RPBE on r²SCAN geometries gives Si on Al's site in NbAl3 in I4/mmm (the lowest of the inequivalent sites) (remark: not checked against measurements) a solution energy of Si relative to bulk Si and bulk Al of 0.25 eV.

r²SCAN+rVV10 gives initially clean monoclinic WO3(001) with 2.8 O per nm² each replaced by 2 Cl (1.08 nm² supercell) a valence band edge of the top half of the slab, referenced to the vacuum level of -8.00 eV and an E_CBM − E_vac for the slab's top half of -6.60 eV.